| Crystal | Space group | Functional | Heat of formation [eV/atom] | measured |
|---|---|---|---|---|
| KBO2 | R-3c | SCAN | -2.50 | formation enthalpy = -2.578 eV/atom (298 K) |
| orthorhombic CaBr2 | - | r2SCAN | -2.31 | formation enthalpy = -682.8 kJ/mol |